Calculated properties

- Al$_6$Cu$_2$CoIr (P$\bar{3}$m1, trigonal), P$\bar{3}$m1 ordering, 0% unlike pairs: HSE06 theoretical energy band gap 0.0 eV
- SrAg2Si2 (I4/mmm), -1% biaxial strain in the (001) plane: r2SCAN theoretical energy band gap 0.0 eV